Crystal  Space group  Theory  Remark  Result
tetragonal FeGaSn  No. 107  r2SCAN meta-GGA  -  largest local moment 2.24 Bohr magnetons; J$_{s}$ 0.00 T; magnitude of the spin polarisation of the Fermi-level density of states 0.00 %; energy advantage of parallel spin alignment over the best alternative arrangement -81 meV per magnetic atom
Mn14FeCo  P4/mmm  r2SCAN meta-GGA  -  largest local moment 3.78 Bohr magnetons; J$_{s}$ 0.52 T; magnitude of the spin polarisation of the Fermi-level density of states 19 %
tetragonal AlTa$_{2}$O$_{6}$  No. 136  DFT (PBEsol)  -  largest local moment 0.15 Bohr magnetons; J$_{s}$ 0.00 T; energy advantage of parallel spin alignment over the best alternative arrangement -16 meV per magnetic atom
triclinic Ca$_{16}$Cr$_{15}$O$_{42}$(SO$_{6}$)  No. 2  r2SCAN+U  the magnetic order is undecided  largest local moment 2.12 Bohr magnetons; J$_{s}$ 0.11 T; energy advantage of parallel spin alignment over the best alternative arrangement -11 meV per magnetic atom
TcNi  P4/mmm  r2SCAN meta-GGA  -  largest local moment 0.38 Bohr magnetons; J$_{s}$ 0.00 T; magnitude of the spin polarisation of the Fermi-level density of states 0.00 %
hexagonal Sc$_{6}$RuBi$_{2}$  No. 189  r2SCAN meta-GGA  the magnetic order is undecided  largest local moment 0.19 Bohr magnetons; J$_{s}$ 0.04 T; magnitude of the spin polarisation of the Fermi-level density of states 28 %; energy advantage of parallel spin alignment over the best alternative arrangement -5 meV per magnetic atom
Fe5Pt6Ge  Immm  r2SCAN meta-GGA  -  largest local moment 3.31 Bohr magnetons; J$_{s}$ 1.22 T; magnitude of the spin polarisation of the Fermi-level density of states 58 %; energy advantage of parallel spin alignment over the best alternative arrangement 32 meV per magnetic atom
monoclinic Co$_{7}$Ga$_{3}$  No. 12  r2SCAN meta-GGA  -  largest local moment 2.19 Bohr magnetons; J$_{s}$ 1.09 T; magnitude of the spin polarisation of the Fermi-level density of states 32 %; energy advantage of parallel spin alignment over the best alternative arrangement 35 meV per magnetic atom
orthorhombic Sc$_{4}$C$_{2}$As  No. 63  r2SCAN meta-GGA  the magnetic order is undecided  largest local moment 0.17 Bohr magnetons; J$_{s}$ 0.00 T; magnitude of the spin polarisation of the Fermi-level density of states 0.00 %; energy advantage of parallel spin alignment over the best alternative arrangement -3 meV per magnetic atom
half-Heusler MnNiAs  -  r2SCAN meta-GGA  -  largest local moment 3.74 Bohr magnetons; J$_{s}$ 1.06 T; magnitude of the spin polarisation of the Fermi-level density of states 81 %; energy advantage of parallel spin alignment over the best alternative arrangement 189 meV per magnetic atom
orthorhombic Pr$_{3}$Ni  No. 62  r2SCAN meta-GGA  4f moments left out  largest local moment 0.02 Bohr magnetons; J$_{s}$ 0.02 T; magnitude of the spin polarisation of the Fermi-level density of states 13 %
trigonal Re$_{2}$Fe$_{7}$  No. 164  r2SCAN meta-GGA  -  largest local moment 2.77 Bohr magnetons; J$_{s}$ 1.74 T; magnitude of the spin polarisation of the Fermi-level density of states 27 %; energy advantage of parallel spin alignment over the best alternative arrangement 25 meV per magnetic atom
tetragonal TiNi$_{2}$Rh  No. 123  r2SCAN meta-GGA  -  largest local moment 0.43 Bohr magnetons; J$_{s}$ 0.17 T; magnitude of the spin polarisation of the Fermi-level density of states 60 %; energy advantage of parallel spin alignment over the best alternative arrangement 22 meV per magnetic atom
tetragonal MgTiPt$_{2}$  No. 123  r2SCAN meta-GGA  the magnetic order is undecided  largest local moment 0.57 Bohr magnetons; J$_{s}$ 0.00 T; magnitude of the spin polarisation of the Fermi-level density of states 0.00 %; energy advantage of parallel spin alignment over the best alternative arrangement -4 meV per magnetic atom
rhombohedral Sc$_{3}$MoO$_{6}$  No. 148  r2SCAN+U  -  largest local moment 1.74 Bohr magnetons; J$_{s}$ 0.00 T; energy advantage of parallel spin alignment over the best alternative arrangement -2 meV per magnetic atom
hexagonal VFeB  No. 189  r2SCAN meta-GGA  -  largest local moment 1.52 Bohr magnetons; J$_{s}$ 0.00 T; magnitude of the spin polarisation of the Fermi-level density of states 0.00 %; energy advantage of parallel spin alignment over the best alternative arrangement -88 meV per magnetic atom